With GGA-PBEsol, we obtain for zinc-blende ZnS [F-43m] an energy relative to the wurtzite structure of -2.76 meV/atom.
With PET-OMAD-S (machine-learned potential), we obtain for rock-salt LiBr [Fm-3m] an energy relative to the wurtzite structure of -16.04 meV/atom.
With WC, we obtain for GaSb [No. 119] (remark: doubtful: it includes the strain energy of another functional's geometry) an energy relative to the wurtzite structure of 118.1 meV/atom.